Relaxed structures from a DFT study of an O vacancy holding one H in amorphous Ga-Sn-Zn oxide (Ga:Sn:Zn = 1:2:4)

They can include metastable forms and reference structures, such as a clean host or a free molecule. Learned potentials proposed many of the starting structures, and made any amorphous part.

A periodic cell (Ga10HO94Sn20Zn40, net moment 1 μB), relaxed in r2SCAN:
165
Lattice="12.7109 0 0 0 12.7109 0 0 0 12.7109" pbc="T T T"
Zn 1.759 3.112 0.059
O 12.52 3.604 0.343
O 1.822 11.376 0.253
Ga 3.384 9.245 0.436
O 11.42 11.212 0.419
O 4.275 7.556 0.475
Zn 11.43 0.566 0.553
O 1.323 6.181 0.57
H 7.023 11.985 0.89
Zn 5.168 1.483 1.018
Zn 3.156 5.804 1.046
Ga 2.236 0.283 1.062
O 9.731 1.399 1.188
O 0.399 0.803 1.324
O 8.482 4.426 1.296
O 9.896 8.368 1.319
O 5.52 3.366 1.363
O 11.242 6.132 1.396
Ga 10.065 10.216 1.432
Sn 0.325 10.259 1.365
O 1.815 8.938 1.484
O 6.536 6.608 1.603
Sn 5.668 10.998 1.609
Sn 0.224 5.002 1.743
Zn 8.272 7.389 1.663
O 4.376 12.585 1.661
Zn 8.372 0.196 1.896
O 2.061 3.947 1.873
O 6.8 9.281 1.948
O 4.17 9.694 2.239
O 6.946 1.399 2.525
Sn 7.165 3.422 2.474
Ga 9.839 5.016 2.503
Sn 5.208 7.872 2.485
O 11.586 9.691 2.639
O 9.102 11.251 2.671
O 2.387 1.019 2.799
O 3.78 6.418 2.846
O 11.366 4.009 2.901
O 1.141 11.314 2.895
Zn 10.374 2.248 2.987
Zn 11.125 7.813 2.991
Sn 0.448 0.556 3.345
O 9.412 6.628 3.302
Ga 2.386 2.895 3.376
Zn 2.496 9.915 3.411
O 11.19 0.59 3.482
Zn 7.667 10.032 3.548
Zn 4.004 0.327 3.623
O 8.909 3.518 3.638
O 0.596 5.858 3.592
O 6.178 11.472 3.652
O 0.672 2.51 4.015
O 4.144 2.269 4.051
O 6.381 4.201 4.184
Zn 10.024 11.999 4.339
Zn 6.67 0.531 4.378
Sn 2.438 6.378 4.387
O 5.728 8.484 4.36
Zn 12.508 4.099 4.581
O 2.673 4.355 4.607
O 2.816 8.393 4.642
O 3.53 11.408 4.58
O 8.562 0.52 4.758
O 8.617 9.431 5.049
Sn 4.605 3.954 5.06
Zn 9.367 7.578 5.082
O 11.334 8.01 5.086
Zn 5.191 10.36 5.061
Zn 8.092 4.377 5.217
O 0.848 0.122 5.28
Zn 5.986 7.023 5.575
O 4.383 5.935 5.661
O 7.922 6.232 5.653
Zn 11.758 9.784 5.867
O 1.004 10.04 5.943
O 10.92 11.654 6.072
O 6.448 1.434 6.206
Zn 12.118 6.639 6.206
O 1.399 6.794 6.178
Sn 2.289 11.689 6.16
O 10.672 1.834 6.292
O 11.94 4.684 6.3
Sn 8.574 1.515 6.462
Sn 2.269 8.589 6.642
Sn 12.253 0.656 6.743
Ga 7.854 9.415 6.712
O 6.25 10.532 6.732
O 8.678 3.484 6.831
O 4.454 3.505 6.959
O 3.587 0.319 7.138
O 3.443 10.272 7.1
Zn 10.609 3.549 7.235
O 9.351 7.928 7.223
O 6.689 8.006 7.254
O 0.703 2.13 7.471
Zn 3.758 5.655 7.575
Sn 4.99 1.737 7.689
Sn 8.044 6.512 7.658
Zn 0.509 3.979 7.75
O 6.446 5.396 7.845
O 3.711 7.658 7.817
Zn 5.137 9.073 7.769
O 1.107 12.16 7.779
O 8.546 0.173 7.907
O 11.396 9.947 7.976
Sn 10.068 11.505 8.1
O 8.508 10.265 8.209
O 11.72 6.815 8.299
Zn 7.008 11.617 8.311
Zn 2.102 1.191 8.379
O 1.854 5.157 8.401
O 11.358 0.271 8.483
O 1.387 8.78 8.526
Zn 0.457 10.491 8.576
Zn 10.525 8.401 8.708
Zn 4.013 11.561 8.719
Zn 0.848 6.888 8.852
O 5.658 0.196 8.953
O 6.421 2.667 9.08
O 11.478 3.969 9.05
O 3.554 2.152 9.209
O 8.945 5.762 9.248
Ga 10.761 5.667 9.418
Sn 6.146 4.559 9.53
O 4.296 5.195 9.479
O 4.616 9.79 9.529
Zn 3.058 8.407 9.679
O 10.159 11.458 10.25
O 2.917 12.216 10.195
Zn 11.803 0.07 10.322
Ga 6.489 1.246 10.311
Sn 2.517 4.866 10.338
O 1.977 6.808 10.497
O 0.195 11.106 10.474
O 6.986 11.18 10.482
O 1.131 3.479 10.745
O 10.287 8.443 10.666
Zn 3.57 1.237 10.908
O 8.167 1.033 10.965
Ga 5.76 9.883 10.97
O 11.566 5.819 11.101
O 6.591 8.244 11.128
Sn 11.823 3.604 11.18
Ga 1.923 11.046 11.158
Zn 11.342 10.083 11.271
O 11.441 1.538 11.444
O 9.798 3.734 11.398
O 6.547 4.974 11.439
Zn 8.447 8.533 11.404
O 2.477 9.268 11.428
Sn 8.593 11.8 11.492
O 5.407 1.781 11.697
Zn 9.426 2.021 12.068
O 3.406 4.522 12.128
Zn 8.489 4.924 12.076
Zn 1.251 7.689 12.137
Zn 5.152 3.762 12.26
O 8.843 6.777 12.344
Zn 6.022 6.926 12.411
Sn 10.825 7.251 12.434
O 12.304 8.686 12.462
O 8.893 10.14 12.546
O 4.849 10.363 12.508
O 2.884 1.563 12.654

A periodic cell (Ga10HO94Sn20Zn40, net moment 1 μB), relaxed in HSE06:
165
Lattice="12.7109 0 0 0 12.7109 0 0 0 12.7109" pbc="T T T"
Zn 1.759 3.162 0.038
O 12.519 3.641 0.335
O 1.785 11.408 0.259
Ga 3.384 9.252 0.446
O 11.423 11.21 0.421
Zn 11.415 0.563 0.541
O 4.264 7.567 0.492
O 1.322 6.199 0.585
H 7.007 11.973 0.882
Ga 2.17 0.336 1.024
Zn 5.313 1.446 1.043
Zn 3.151 5.825 1.06
O 9.735 1.417 1.178
O 8.481 4.452 1.313
O 9.887 8.365 1.313
O 0.356 0.815 1.35
O 5.567 3.355 1.358
O 11.25 6.147 1.402
Ga 10.066 10.208 1.423
Sn 0.317 10.285 1.376
O 1.805 8.978 1.482
O 6.52 6.636 1.611
Sn 5.659 10.998 1.62
Sn 0.225 5.018 1.742
Zn 8.279 7.36 1.673
O 4.411 12.599 1.656
Zn 8.401 0.191 1.877
O 2.05 3.957 1.871
O 6.778 9.3 1.966
O 4.164 9.698 2.245
O 6.982 1.411 2.516
Sn 7.187 3.433 2.482
Ga 9.85 5.021 2.51
Sn 5.202 7.889 2.495
O 11.584 9.684 2.619
O 9.118 11.252 2.667
O 2.373 1.023 2.761
O 11.38 4.025 2.897
O 3.78 6.441 2.858
O 1.106 11.321 2.915
Zn 10.394 2.263 2.96
Zn 11.125 7.813 2.986
O 9.414 6.626 3.304
Sn 0.452 0.562 3.358
Ga 2.389 2.898 3.362
Zn 2.483 9.918 3.412
O 11.203 0.616 3.502
Zn 7.676 10.063 3.543
Zn 3.973 0.312 3.587
O 8.918 3.533 3.633
O 0.617 5.854 3.59
O 6.172 11.483 3.659
O 4.126 2.266 4.041
O 0.691 2.506 4.02
O 6.374 4.163 4.188
Zn 10.043 12.023 4.341
Zn 6.697 0.529 4.379
Sn 2.446 6.379 4.391
O 5.699 8.472 4.367
Zn 12.534 4.104 4.577
O 2.686 4.363 4.59
O 2.797 8.385 4.645
O 3.515 11.409 4.581
O 8.577 0.526 4.773
O 8.587 9.411 5.047
Sn 4.598 3.936 5.056
Zn 9.361 7.576 5.088
O 11.331 8.001 5.088
Zn 5.19 10.363 5.066
Zn 8.081 4.358 5.228
O 0.851 0.124 5.288
Zn 5.986 7.012 5.578
O 4.388 5.909 5.665
O 7.922 6.211 5.67
Zn 11.769 9.776 5.873
O 1.014 10.038 5.946
O 10.929 11.647 6.077
O 6.469 1.402 6.227
Zn 12.129 6.631 6.207
O 1.411 6.8 6.176
Sn 2.29 11.683 6.159
O 10.677 1.807 6.324
O 11.943 4.674 6.3
Sn 8.587 1.496 6.476
Sn 2.276 8.593 6.636
Sn 12.261 0.646 6.748
Ga 7.849 9.402 6.714
O 6.248 10.514 6.745
O 8.684 3.453 6.825
O 4.48 3.464 6.939
O 3.6 0.306 7.12
O 3.443 10.269 7.089
Zn 10.613 3.536 7.235
O 9.335 7.921 7.223
O 6.69 7.992 7.259
O 0.691 2.128 7.469
Zn 3.738 5.664 7.571
Sn 5.005 1.709 7.682
Sn 8.04 6.508 7.661
Zn 0.498 3.978 7.775
O 3.703 7.663 7.805
Zn 5.141 9.062 7.78
O 1.122 12.16 7.768
O 8.57 0.162 7.911
O 6.455 5.399 7.88
O 11.398 9.943 7.978
Sn 10.08 11.495 8.094
O 8.527 10.265 8.189
Zn 2.122 1.206 8.329
O 11.724 6.819 8.304
Zn 7.027 11.611 8.31
O 1.845 5.167 8.411
O 11.38 0.236 8.477
O 1.399 8.791 8.514
Zn 0.456 10.5 8.575
Zn 10.515 8.399 8.701
Zn 4.009 11.552 8.715
Zn 0.856 6.907 8.836
O 5.67 0.185 8.953
O 6.407 2.659 9.087
O 11.472 3.974 9.064
O 3.581 2.112 9.188
O 8.964 5.773 9.225
Ga 10.769 5.675 9.421
Sn 6.114 4.536 9.529
O 4.274 5.167 9.469
O 4.621 9.778 9.538
Zn 3.051 8.431 9.681
O 10.152 11.458 10.242
O 2.926 12.179 10.202
Zn 11.793 0.069 10.321
Ga 6.477 1.242 10.313
Sn 2.503 4.906 10.345
O 1.973 6.831 10.497
O 0.192 11.102 10.476
O 6.996 11.163 10.488
O 1.112 3.541 10.735
O 10.283 8.432 10.665
Zn 3.57 1.206 10.893
O 8.149 1.021 10.961
Ga 5.759 9.886 10.981
O 11.549 5.823 11.112
O 6.587 8.251 11.142
Sn 11.814 3.623 11.186
Ga 1.911 11.048 11.175
Zn 11.335 10.075 11.27
O 11.451 1.553 11.435
O 9.801 3.735 11.407
O 6.531 4.939 11.419
Zn 8.447 8.53 11.416
O 2.472 9.28 11.449
Sn 8.597 11.795 11.486
O 5.398 1.755 11.707
Zn 9.434 2.005 12.032
O 3.403 4.543 12.118
Zn 8.476 4.92 12.076
Zn 1.241 7.705 12.147
Zn 5.131 3.737 12.27
O 8.847 6.77 12.348
Zn 6.008 6.95 12.426
Sn 10.817 7.252 12.438
O 12.285 8.676 12.463
O 8.904 10.143 12.538
O 4.853 10.358 12.522
O 2.789 1.568 12.58

A periodic cell (Ga10HO94Sn20Zn40, charge -1), relaxed in r2SCAN:
165
Lattice="12.7109 0 0 0 12.7109 0 0 0 12.7109" pbc="T T T"
Zn 1.438 2.775 0.214
Zn 11.561 0.481 0.256
O 9.598 0.568 0.261
O 1.832 11.282 0.286
O 12.336 3.61 0.386
O 1.479 6.02 0.434
Ga 3.353 9.345 0.445
O 11.436 11.115 0.392
O 4.231 7.659 0.463
Zn 4.779 1.496 0.648
O 9.586 8.368 0.897
H 6.849 12.191 0.867
Zn 3.3 5.734 1.008
Ga 2.302 0.153 1.134
O 5.571 3.179 1.147
O 0.436 0.839 1.229
Sn 0.259 10.08 1.291
Sn 7.564 3.017 1.377
O 11.511 6.446 1.365
O 6.49 6.667 1.42
Ga 10.007 10.116 1.387
Zn 8.428 6.718 1.524
O 1.812 8.857 1.517
Sn 5.673 11.098 1.562
Sn 0.22 5.063 1.664
O 4.274 12.64 1.69
O 1.931 3.823 1.873
O 6.721 9.362 1.894
O 8.413 4.714 2.002
Zn 9.04 0.314 2.138
O 4.141 9.765 2.22
Sn 5.219 7.904 2.398
O 11.493 9.443 2.492
O 7.631 1.499 2.72
O 9.179 11.14 2.72
O 3.778 6.414 2.843
O 0.972 11.242 2.817
O 2.292 0.95 2.893
O 11.512 4.201 3.013
Zn 11.474 7.599 3.079
Sn 0.31 0.461 3.227
O 10.976 0.57 3.214
Ga 9.809 4.917 3.153
O 9.634 6.742 3.309
Zn 2.46 9.941 3.343
Ga 2.249 2.827 3.399
O 0.618 6.122 3.498
Zn 7.673 9.953 3.476
O 6.132 11.47 3.602
Zn 3.998 0.391 3.703
O 0.449 2.417 4.013
O 4.074 2.411 3.993
Zn 10.866 2.384 3.955
Zn 6.811 0.48 4.196
O 5.68 8.358 4.3
O 9.377 3.613 4.401
Sn 2.422 6.504 4.376
Zn 10.046 11.785 4.38
O 3.452 11.373 4.506
Zn 0.153 4.321 4.58
O 2.398 4.352 4.628
O 6.156 4.957 4.635
O 2.794 8.504 4.679
Zn 5.112 10.249 4.868
O 8.551 0.122 4.963
O 8.625 9.333 4.991
Sn 4.439 4.053 5.096
Zn 9.506 7.557 5.096
O 11.428 8.062 5.182
O 0.623 12.705 5.163
Zn 7.74 4.31 5.374
Zn 5.768 6.806 5.459
O 3.984 5.98 5.756
O 6.409 1.197 6.046
O 10.662 1.841 5.96
O 8.975 5.813 5.968
Zn 11.708 9.791 5.989
O 0.939 10.077 6.029
O 10.888 11.613 6.109
Sn 2.203 11.745 6.071
O 11.977 4.767 6.233
O 1.419 6.862 6.235
Zn 10.231 3.985 6.278
Zn 12.153 6.718 6.335
Sn 8.559 1.444 6.408
O 3.322 0.678 6.523
O 6.16 10.302 6.537
Sn 12.161 0.68 6.67
Sn 2.248 8.684 6.691
Ga 7.863 9.29 6.653
O 8.492 3.315 6.929
O 4.652 3.442 6.969
O 6.711 7.772 6.969
O 3.354 10.431 7.149
O 0.608 2.207 7.232
Sn 4.913 1.494 7.441
O 9.261 8.069 7.394
O 6.596 5.281 7.615
Zn 3.275 5.813 7.591
Sn 8.158 6.44 7.666
Zn 5.258 8.938 7.728
Zn 6.899 11.726 7.668
O 1.046 12.27 7.726
Zn 0.32 3.985 7.78
O 3.7 7.761 7.828
O 8.467 0.21 7.928
Zn 2.04 1.349 8.078
O 11.322 9.996 8.091
O 8.304 10.367 8.11
Sn 9.945 11.513 8.145
O 11.72 6.911 8.327
O 11.203 0.361 8.376
O 1.639 5.179 8.546
Zn 0.446 10.552 8.523
O 1.385 8.841 8.586
O 5.447 12.578 8.628
O 6.326 2.238 8.797
Zn 3.929 11.312 8.808
Sn 5.826 4.128 8.94
Zn 10.463 8.429 8.854
O 3.525 1.989 9.003
Zn 0.803 6.979 9.026
O 11.623 3.94 9.147
O 4.159 5.11 9.258
O 9.107 5.8 9.287
Ga 10.923 5.61 9.379
O 4.765 9.652 9.523
Zn 3.118 8.436 9.728
Zn 11.893 0.128 10.115
Ga 6.384 0.828 10.146
O 2.918 12.113 10.209
O 10.137 11.545 10.261
O 0.177 11.134 10.431
Sn 2.552 4.914 10.479
O 2.088 6.868 10.523
O 6.645 4.521 10.739
O 6.82 11.614 10.711
O 8.119 1.121 10.75
Zn 3.42 1.221 10.762
O 10.239 8.541 10.772
O 1.28 3.472 10.956
Ga 5.823 10.076 10.982
Zn 8.498 5.018 11.064
O 11.707 5.874 11.057
Sn 11.885 3.54 11.151
O 6.745 8.484 11.165
Ga 1.868 11.022 11.173
O 11.937 1.509 11.328
O 9.89 3.686 11.309
Zn 11.359 10.125 11.25
O 5.28 1.617 11.414
O 2.476 9.282 11.433
Sn 8.658 12.079 11.517
Zn 8.504 8.675 11.871
Zn 5.411 3.742 12.001
Zn 8.918 2.293 12.071
O 3.759 4.706 12.072
O 8.909 6.47 12.223
Zn 1.311 7.648 12.206
Sn 10.841 7.214 12.354
Zn 5.997 7.299 12.399
O 12.385 8.686 12.382
O 4.806 10.444 12.485
O 2.838 1.46 12.629
O 8.736 10.509 12.644

A periodic cell (Ga10HO94Sn20Zn40, charge -1), relaxed in HSE06:
165
Lattice="12.7109 0 0 0 12.7109 0 0 0 12.7109" pbc="T T T"
O 9.591 0.557 0.244
Zn 1.479 2.827 0.197
Zn 11.561 0.494 0.258
O 1.806 11.3 0.279
O 12.359 3.633 0.38
O 11.441 11.118 0.389
O 1.476 6.042 0.46
O 4.228 7.663 0.48
Ga 3.349 9.342 0.453
Zn 4.782 1.474 0.638
O 9.596 8.378 0.9
H 6.833 12.179 0.888
Zn 3.298 5.755 1.009
Ga 2.28 0.17 1.119
O 5.582 3.157 1.139
O 0.428 0.838 1.244
Sn 0.256 10.099 1.289
Sn 7.565 3.003 1.364
O 11.517 6.45 1.369
O 6.485 6.692 1.438
Ga 10.013 10.127 1.379
Zn 8.422 6.706 1.525
O 1.805 8.889 1.518
Sn 5.652 11.092 1.576
Sn 0.225 5.074 1.669
O 4.257 12.628 1.683
O 1.929 3.834 1.881
O 6.699 9.374 1.912
O 8.412 4.69 1.998
Zn 9.001 0.297 2.102
O 4.136 9.758 2.228
Sn 5.211 7.912 2.41
O 11.497 9.46 2.482
O 7.627 1.504 2.713
O 9.185 11.145 2.717
O 0.958 11.25 2.818
O 2.288 0.96 2.88
O 3.776 6.433 2.853
O 11.526 4.208 3
Ga 9.822 4.906 3.125
Zn 11.437 7.62 3.062
Sn 0.323 0.465 3.232
O 11.003 0.578 3.213
O 9.626 6.724 3.301
Zn 2.446 9.934 3.347
Ga 2.254 2.83 3.395
O 0.647 6.1 3.505
Zn 7.677 9.974 3.474
O 6.11 11.489 3.606
Zn 3.973 0.37 3.69
O 0.456 2.419 4.012
O 4.071 2.405 4.001
Zn 10.895 2.389 3.959
Zn 6.832 0.482 4.206
O 5.656 8.349 4.301
O 9.401 3.625 4.393
Sn 2.432 6.499 4.386
Zn 10.077 11.837 4.363
O 3.431 11.365 4.516
Zn 0.167 4.331 4.576
O 2.418 4.348 4.624
O 6.139 4.94 4.645
O 2.779 8.492 4.688
Zn 5.104 10.245 4.867
O 8.574 0.153 4.957
O 8.586 9.298 4.991
Sn 4.433 4.04 5.099
Zn 9.488 7.548 5.085
O 0.636 0.002 5.166
O 11.408 8.053 5.183
Zn 7.75 4.316 5.344
Zn 5.756 6.8 5.458
O 3.978 5.963 5.759
O 10.676 1.836 5.966
O 8.963 5.818 5.982
Zn 11.713 9.787 5.984
O 0.944 10.071 6.032
O 6.427 1.098 6.107
O 10.9 11.616 6.101
Sn 2.201 11.735 6.079
O 11.98 4.764 6.23
O 1.42 6.87 6.236
Zn 10.225 4.002 6.261
Zn 12.156 6.716 6.333
Sn 8.596 1.446 6.412
O 3.34 0.645 6.543
O 6.144 10.29 6.538
Sn 12.172 0.675 6.668
Sn 2.249 8.682 6.691
Ga 7.843 9.28 6.656
O 8.483 3.309 6.896
O 4.679 3.412 6.947
O 6.7 7.757 6.975
O 0.6 2.199 7.245
O 3.339 10.423 7.155
O 9.225 8.07 7.431
Sn 4.917 1.486 7.457
Zn 3.289 5.813 7.599
Zn 6.907 11.79 7.556
O 6.599 5.282 7.657
Sn 8.15 6.437 7.674
Zn 5.258 8.931 7.745
O 1.045 12.262 7.713
Zn 0.309 3.98 7.79
O 3.691 7.761 7.826
O 8.508 0.227 7.921
Zn 2.05 1.34 8.053
O 11.313 9.997 8.082
O 8.304 10.411 8.052
Sn 9.953 11.513 8.128
O 11.717 6.905 8.335
O 11.222 0.338 8.363
O 1.647 5.177 8.545
Zn 0.439 10.549 8.519
O 1.387 8.838 8.577
O 5.472 12.574 8.633
O 6.314 2.241 8.811
Zn 3.955 11.312 8.805
Zn 10.466 8.429 8.852
O 3.53 1.967 8.995
Sn 5.843 4.122 8.964
Zn 0.813 6.975 9.004
O 11.634 3.957 9.175
O 4.16 5.065 9.256
O 9.11 5.793 9.279
Ga 10.923 5.619 9.402
O 4.766 9.646 9.539
Zn 3.108 8.444 9.729
Zn 11.882 0.132 10.114
Ga 6.386 0.813 10.147
O 10.129 11.544 10.245
O 2.919 12.09 10.207
O 0.177 11.134 10.425
Sn 2.554 4.922 10.468
O 2.087 6.863 10.52
O 8.121 1.102 10.735
O 6.815 11.616 10.747
Zn 3.43 1.192 10.754
O 6.645 4.514 10.755
O 10.248 8.54 10.778
O 1.276 3.504 10.952
Ga 5.819 10.081 10.996
Zn 8.506 5.029 11.067
O 11.691 5.888 11.077
Sn 11.886 3.544 11.163
O 6.746 8.498 11.187
Ga 1.861 11.018 11.175
O 11.93 1.52 11.324
O 9.9 3.693 11.316
Zn 11.36 10.128 11.254
O 5.28 1.602 11.409
O 2.469 9.282 11.445
Sn 8.664 12.072 11.501
Zn 8.516 8.682 11.867
Zn 8.919 2.285 12.043
Zn 5.392 3.735 12.005
O 3.743 4.709 12.064
O 8.917 6.481 12.232
Zn 1.3 7.651 12.2
Sn 10.841 7.225 12.367
Zn 5.991 7.319 12.418
O 12.379 8.689 12.396
O 4.801 10.434 12.501
O 2.834 1.464 12.621
O 8.751 10.52 12.636

A periodic cell (Ga10O95Sn20Zn40), relaxed in r2SCAN:
165
Lattice="12.7109 0 0 0 12.7109 0 0 0 12.7109" pbc="T T T"
O 9.516 0.546 0.335
Zn 1.376 2.736 0.281
O 1.912 11.3 0.429
Zn 11.464 0.501 0.507
O 12.32 3.616 0.5
Ga 3.297 9.343 0.548
O 11.444 11.138 0.505
O 1.417 6.051 0.552
O 4.195 7.657 0.581
O 6.97 12.27 0.622
Zn 5.717 1.239 0.793
Ga 2.469 0.231 1.103
O 5.9 3.179 1.137
Zn 3.253 5.724 1.053
O 9.701 8.276 1.219
O 0.441 0.856 1.258
Sn 0.253 10.14 1.439
O 11.41 6.295 1.512
Ga 10 10.111 1.466
O 6.44 6.61 1.614
Zn 8.358 6.806 1.593
O 1.759 8.857 1.609
Sn 5.656 11.024 1.605
O 8.531 4.662 1.689
O 4.429 12.669 1.67
Sn 0.239 5.018 1.807
Zn 8.449 0.15 1.944
O 2.006 3.838 1.881
O 6.706 9.315 1.963
O 4.111 9.758 2.302
Sn 5.167 7.907 2.542
Sn 7.224 3.455 2.589
O 7.204 1.449 2.686
O 11.469 9.556 2.66
O 9.1 11.167 2.729
O 2.375 0.915 2.854
O 3.8 6.364 2.899
Ga 9.825 4.891 3.01
Zn 11.151 7.7 2.992
O 0.977 11.239 2.974
O 11.421 4.033 3.176
Sn 0.393 0.509 3.274
O 11.094 0.562 3.289
Ga 2.371 2.813 3.384
O 9.487 6.645 3.44
Zn 2.447 9.938 3.453
Zn 7.687 9.912 3.54
O 6.186 11.451 3.629
Zn 4.061 0.336 3.661
O 0.647 5.893 3.652
O 4.167 2.31 3.985
Zn 10.524 2.269 3.966
O 0.653 2.428 4.035
O 8.907 3.462 4.002
Zn 6.765 0.444 4.337
O 6.34 4.268 4.274
Zn 10.089 11.877 4.328
Sn 2.458 6.381 4.422
O 5.647 8.466 4.442
O 3.514 11.384 4.588
Zn 0.084 4.136 4.695
O 2.566 4.281 4.667
O 2.776 8.408 4.673
O 8.63 0.336 4.853
O 8.627 9.292 5.048
Zn 5.202 10.378 5.043
Sn 4.534 3.93 5.104
O 0.697 0.053 5.239
Zn 9.577 7.516 5.225
O 11.483 8.058 5.223
Zn 7.8 4.322 5.567
O 4.184 5.855 5.717
Zn 5.398 7.296 5.938
O 10.684 1.909 5.999
Zn 11.752 9.829 5.986
O 1.006 10.08 6.032
O 6.443 1.252 6.109
O 9.096 5.697 6.082
O 10.897 11.654 6.135
Sn 2.241 11.772 6.135
Zn 12.225 6.686 6.326
O 1.536 6.779 6.324
O 12.022 4.736 6.351
Sn 8.539 1.376 6.503
O 3.362 0.679 6.652
Sn 12.181 0.678 6.721
Zn 10.365 3.884 6.681
Sn 2.306 8.689 6.675
Ga 7.937 9.344 6.736
O 6.278 10.416 6.73
O 8.593 3.251 7.025
O 4.699 3.433 7.008
O 6.776 7.875 7.233
O 3.417 10.459 7.215
O 9.369 8.029 7.334
O 0.612 2.195 7.367
Sn 4.959 1.49 7.515
O 6.678 5.228 7.46
Zn 3.239 5.809 7.539
O 3.915 7.758 7.502
Sn 8.201 6.462 7.702
O 1.089 12.25 7.796
Zn 0.331 3.962 7.939
Zn 5.264 9.142 7.868
O 8.488 0.116 7.989
O 11.423 10.026 8.136
Zn 2.072 1.339 8.188
O 8.497 10.239 8.27
Sn 10.033 11.522 8.28
O 11.766 6.928 8.372
Zn 6.998 11.516 8.36
O 11.256 0.391 8.467
O 1.663 5.176 8.61
O 1.517 8.821 8.604
Zn 0.522 10.559 8.648
O 6.389 2.35 8.799
Zn 10.506 8.474 8.844
O 5.473 12.653 8.814
Sn 5.828 4.237 8.907
Zn 3.891 11.376 8.902
O 3.579 2.026 9.089
Zn 0.838 6.983 9.056
O 11.528 4.004 9.218
O 4.17 5.22 9.235
O 9.07 5.869 9.376
Ga 10.896 5.712 9.456
O 4.629 9.622 9.635
Zn 3.055 8.478 9.903
Ga 6.382 1.074 10.168
Zn 11.797 0.151 10.3
O 2.899 12.14 10.307
O 10.083 11.608 10.401
Sn 2.584 4.928 10.513
O 0.149 11.176 10.543
O 6.923 11.249 10.524
O 2.078 6.884 10.599
O 6.614 4.553 10.735
O 8.074 0.991 10.81
O 10.287 8.5 10.779
Zn 3.479 1.255 10.856
O 1.208 3.566 11.006
Ga 5.775 9.926 11.068
Zn 8.423 5.074 11.188
O 11.664 5.893 11.162
O 6.636 8.305 11.227
Sn 11.849 3.692 11.267
Ga 1.834 11.088 11.309
O 11.536 1.629 11.42
Zn 11.255 10.17 11.369
O 5.34 1.679 11.536
O 9.821 3.801 11.5
O 2.376 9.31 11.559
Zn 9.439 2.015 11.702
Zn 8.479 8.559 11.655
Sn 8.43 11.945 11.717
Zn 5.428 3.718 12.076
O 3.81 4.766 12.092
O 8.848 6.617 12.257
Zn 1.254 7.669 12.316
Zn 5.935 7.182 12.547
Sn 10.822 7.229 12.495
O 12.31 8.68 12.536
O 4.795 10.388 12.548
O 2.736 1.501 12.562
O 8.901 10.259 12.588
